Calculated properties

| Crystal | Symmetry | Theory | Bulk modulus B [GPa] |
|---|---|---|---|
| monoclinic CoY2Ca | C2/m | r²SCAN | 34 |